DFT results

r2SCAN+rVV10 gives SnSTe (space group Aem2) (remark: doubtful: a label or description may not fit the structure that was computed) a density of states N(E) averaged over approximately E_F ± 0.4 eV of 0.258 states/eV per atom.
DFT-r2SCAN gives Hg1 Mg1 Se2 (space group Cmc2₁) an electron effective mass of 0.25 m₀.
DFT-PBEsol predicts that Ba2TlSbO6 (space group Fm-3m) (-4.5% biaxial strain in the (001) plane, other dimensions held) has an elastic strain energy of 69.97 meV atom⁻¹ and an avg. in-plane stress (+ = tension) of -18.77 GPa.
SOGGA predicts that As1 Cu1 Hf1 Si1 (space group P4/nmm) has an enthalpy of formation of -0.65 eV/atom.
PBEsol+DMFT gives Os1 Ta1 Ti2 (space group P4/mmm) a highest long-lived on-site d-electron moment in the paramagnetic (PM) phase of 0.080 Bohr magnetons, a largest equal-time local magnetic moment of any d shell of 1.583 Bohr magnetons and a quasi-particle mass in units of the bare band mass of 1.079.
DFT-r2SCAN gives As1 Hf2 K1 O6 (space group Amm2) (remark: doubtful) a harmonic average of the effective mass of holes over crystal directions of 1.890 m₀.
SCAN gives Al2 La1 O6 Y1 (space group R32) an electron effective mass of 1.15 m₀.
PET-OMAD-S (machine-learned potential) predicts that Ba3SSe2 (space group Immm) has an enthalpy of formation of -2.05 eV/atom.
DFT-PBEsol predicts that As1 Mn1 O1 Sc1 (space group P4/nmm) (parallel spin alignment) (remark: doubtful) has a net magnetic moment μ of 0.36 μB/atom.
DFT-PBEsol gives Pt3Ge (space group Imma) (remark: doubtful: the average over energy may be far from the value at the Fermi level itself, and can even change the other way) a density of states N(E) averaged over approximately E_F ± 0.4 eV of 0.331 states/eV per atom.
DFT-r2SCAN gives Cu1 P2 Zr6 (space group P6̄2m) a bulk elastic modulus of 132 GPa.
DFT-r2SCAN predicts that FeNi3 (space group I4/mmm) (remark: not the ground state; doubtful) has a density of states N(E) averaged over approximately E_F ± 0.4 eV of 0.948 states/eV per atom, an electron spin polarization in an energy window around E_F of -22.11 %, a max. atomic spin moment m_s of 3.280 Bohr magnetons and an orbital moment of the most magnetic element of 0.049 Bohr magnetons. In the lab, FeNi3 (phase not stated) shows an ordered moment of 2.91 μB (for Fe).
DFT-HSE06 predicts that Ni3 W4 (space group P6/mmm) has a density of states N(E) averaged over approximately E_F ± 0.2 eV of 0.707 states/eV per atom, an elastic modulus C11 of 284.8 GPa, an elastic modulus C12 of 458.5 GPa, an elastic modulus C13 of 155.6 GPa, an elastic modulus C33 of 606.3 GPa and an elastic modulus C44 of 99.41 GPa.
DD-RSH-CAM predicts that C₂₆H₁₈N₄Ni (space group Cmc2₁) has a computed smallest direct gap of 3.031 eV.
MS-PBEl gives Fe2 In1 S2 (space group I4/mmm) a density of states N(E) averaged over approximately E_F ± 0.2 eV of 0.365 states/eV per atom.
DFT-r2SCAN predicts that Nb10 Sn7 (space group P3̄1m) (at the lattice parameters of Nb₁₀Pb₇) has an average nearest-neighbour interatomic distance of 2.882 Å and a mean distance between the Sn site and its first-shell neighbors of 3.131 Å.
DFT-HSE06 gives Te (space group R-3) (at 0.5 GPa) a computed smallest direct gap of 1.295 eV. Measurements on Te (P3121) at ambient pressure find a band gap of 0.34 eV (298 K).
DFT-r2SCAN predicts that B1 S1 (space group P6₃/mmc) has a density of states N(E) averaged over approximately E_F ± 0.2 eV of 0.172 states/eV per atom and an average Fermi velocity of 11.10 10⁵ m/s.
PET-OMat-S (machine-learned potential) gives Re1 S1 Te1 (space group F4̄3m) ((111) in-plane biaxial strain of +3%) an elastic strain energy of 18.07 meV atom⁻¹ and an avg. in-plane stress (+ = tension) of 4.237 GPa.
BLYP predicts that C3 Ge5 Pb1 Si7 (space group R3m) (under 12 GPa pressure) has a density of states N(E) averaged over approximately E_F ± 0.4 eV of 0.108 states/eV per atom.
DFT-HSE06 gives Ca2 O8 Si3 (space group C2/m) (at the lattice parameters of Ca₂Ge₃O₈) a computed smallest direct gap of 5.858 eV.
rev-vdW-DF2 predicts that CuBiO2 (space group P21/m) has a transverse acoustic velocity v_T in polycrystalline form of 1.646 km s⁻¹ and a Debye temperature from elastic wave velocities of 216.2 K.
DFT (LDA) predicts that Fe3Al4 (space group I4/mmm) has a density of states N(E) averaged over approximately E_F ± 0.2 eV of 0.487 states/eV per atom, an electron spin polarization in an energy window around E_F of 29.18 % and a max. atomic spin moment m_s of 1.849 Bohr magnetons.
DFT-PBEsol gives Mo4GaC2P (space group P-6m2) a density of states N(E) averaged over approximately E_F ± 0.2 eV of 0.585 states/eV per atom.